Calculated properties

We ran r2SCAN+rVV10 on Ti-site-substituted BaTiO₃ in the perovskite structure (6 Sn per 8 f.u.) (one quasi-random cell, stress-free, space group P4mm) (remark: not checked against measurements) and found that its largest deviation of O from its ideal lattice site is 0.09 Å.

We ran r2SCAN+rVV10 on a superlattice of alternating (111) layers of perovskite SrTiO₃ and BaTiO₃ (1 and 1 cation planes in turn, stress-free, space group R3m) (remark: not checked against measurements) and found that its largest deviation of O from its ideal lattice site is 0.01 Å.

We ran r2SCAN+rVV10 on rutile-type TiO₂ with 1 Al and 1 Ta substituted on the Ti sublattice per 8-formula-unit cell (lowest arrangement found, (110) film at 0% biaxial strain, space group Cm) (remark: not checked against measurements; for one orientation of the dopants) and found that its largest deviation of O from its ideal lattice site is 0.06 Å.

We ran r2SCAN+rVV10 on perovskite CaTiO3 with 1 Zr for Ti in 8 formula units (stress-free, space group P1) (remark: not checked against measurements) and found that its largest deviation of O from its ideal lattice site is 0.55 Å.

When perovskite SrTiO3 with 1 Zr for Ti in 4 formula units ((111) film at +2% biaxial strain, space group P1) is calculated with r2SCAN+rVV10 (remark: not checked against measurements; for one orientation of the dopants), the largest deviation of O from its ideal lattice site is 0.36 Å.

We ran r2SCAN+rVV10 on anatase TiO2 with 2 Sc for Ti and 1 Mo for Ti in 8 formula units (lowest arrangement found, stress-free, space group Cm) (remark: not checked against measurements) and found that its largest deviation of O from its ideal lattice site is 0.16 Å.

We ran r2SCAN+rVV10 on perovskite SrTiO3 with 1 Ba for Sr in 4 formula units ((001) film at 0% biaxial strain, space group Pm) (remark: not checked against measurements; for one orientation of the dopants) and found that its largest deviation of O from its ideal lattice site is 0.05 Å.

We ran r2SCAN+rVV10 on Sr-site-substituted SrTiO₃ in the perovskite structure (3 Ba per 4 f.u.) (lowest arrangement found, (110) film at 0% biaxial strain, space group Pm) (remark: not checked against measurements; for one orientation of the dopants) and found that its largest deviation of O from its ideal lattice site is 0.05 Å.